Computed values

K2Zr3Te4 [R3m] by rev-vdW-DF2 -> ρ 5.31 g cm⁻³, energy relative to the most stable decomposition products 151 meV per atom, electronic density of states at the Fermi level N(EF) 0.57 per eV per atom
monoclinic Cr3O5Rb [C2/m, No. 12] by r2SCAN meta-GGA -> ρ 5.10 g cm⁻³, energy relative to the most stable decomposition products -28 meV per atom, cohesive energy 5.13 eV per atom